DFT results

DFT (LDA) run on TiNb₃Al₂C₂ [P3m1], P-on-C substitution (next to 6 Nb), 1 in 8 (remark: doubtful) finished: substitution energy E_sub = 1.69 eV
DFT-PBEsol run on H₆AlO₄Cl [C2/c], S-on-Cl substitution, 1 in 4 finished: substitution energy E_sub = 3.26 eV